DFT results

[r2SCAN+U] trirutile NiTa2O6: formation energy per atom = -2.8 eV atom⁻¹
[r2SCAN+U] Sr5Mn2O9 in C2/m, No. 12: formation energy per atom = -2.8 eV atom⁻¹
[r2SCAN+rVV10] CoAu2Mo2Te5 in P21/m, No. 11: formation energy per atom = -0.1 eV atom⁻¹
[r2SCAN] InTa3N6 in C2/m, No. 12: formation energy per atom = -1.0 eV atom⁻¹
[r2SCAN+rVV10] BiVSiO6 in P21/c, No. 14: formation energy per atom = -2.3 eV atom⁻¹
[r2SCAN] ordered Mn2Ga0.5Al2.5 in C2/m, No. 12: formation energy per atom = -0.2 eV atom⁻¹
[r2SCAN] Na4HgNiO3 in P4/mmm: formation energy per atom = -1.1 eV atom⁻¹
[r2SCAN] Ba2Mn2O5 in C2, No. 5: formation energy per atom = -2.6 eV atom⁻¹
[r2SCAN] Ag2HfIrO5 in P1, No. 1: formation energy per atom = -1.6 eV atom⁻¹
[r2SCAN] Mn9Rh9C2 in P42/m, No. 84: formation energy per atom = -0.3 eV atom⁻¹
[HSE06] CoPtGa2O6 in Pnnm, No. 58: formation energy per atom = -1.4 eV atom⁻¹
[r2SCAN+rVV10] TiSn3Sb5 in C2/m, No. 12: formation energy per atom = -0.1 eV atom⁻¹
[r2SCAN] Ni6ZnSn in P-6m2, No. 187: formation energy per atom = -0.1 eV atom⁻¹
[r2SCAN+rVV10] CrBi3As in P-1, No. 2: formation energy per atom = -0.1 eV atom⁻¹
[r2SCAN+U] Fe4In2O9 in R-3c, No. 167: formation energy per atom = -1.7 eV atom⁻¹
[r2SCAN+rVV10] AlGeSe in P-3m1, No. 164: formation energy per atom = -0.6 eV atom⁻¹
[r2SCAN] CaCuZnMnSe4 in I-4, No. 82: formation energy per atom = -0.9 eV atom⁻¹
[PBEsol] CoPd5Si3 in Amm2, No. 38: formation energy per atom = -0.6 eV atom⁻¹
[r2SCAN] LaMoGa in Pmma, No. 51: formation energy per atom = -0.4 eV atom⁻¹
[LDA] NaPtBi in P63/mmc, No. 194: formation energy per atom = -0.3 eV atom⁻¹
[HSE06+D3] HfMoO5 in Pnma, No. 62: formation energy per atom = -2.6 eV atom⁻¹
[PBEsol] Zr2Ir3Pt3 in Pmmm, No. 47: formation energy per atom = -0.9 eV atom⁻¹
[r2SCAN] NaBeSb in P63/mmc, No. 194: formation energy per atom = -0.3 eV atom⁻¹
[r2SCAN] Cs5BaMg6Mn6Bi12 in Pmm2, No. 25: formation energy per atom = -0.4 eV atom⁻¹
[r2SCAN] SrCaSc2O5 in P4/mmm: formation energy per atom = -3.4 eV atom⁻¹
[r2SCAN] YScB2O6 in P-1, No. 2: formation energy per atom = -3.3 eV atom⁻¹
[r2SCAN+rVV10] PtSi2P4 in P2/m, No. 10: formation energy per atom = -0.4 eV atom⁻¹
[r2SCAN+rVV10] AuAl2TiS5 in Pc, No. 7: formation energy per atom = -1.2 eV atom⁻¹
[r2SCAN] BaNi3Se4 in P21/m, No. 11: formation energy per atom = -0.8 eV atom⁻¹
[r2SCAN+rVV10] ZnB4Sb3 in P1: formation energy per atom = 0.0 eV atom⁻¹
[r2SCAN] W4CrFePtCu in P-1: formation energy per atom = 0.0 eV atom⁻¹
[r2SCAN] NaPdZn in P2/m: formation energy per atom = -0.4 eV atom⁻¹